Calculated properties

HSE03 run on orthorhombic NiAu6Cu5 (001) surface in Immm, 6.0 Å film finished: theoretical band gap = 0.00 eV
DFT (PBEsol) run on HfZr3Ni6 in Cm finished: theoretical band gap = 0.00 eV